MoNbZr [Imma, no. 74], neutral Mo on the Zr site (MoZr), 36 atoms/cell by vdW-DF2 => N(E) within ~0.4 eV of EF 0.989 states/eV per atom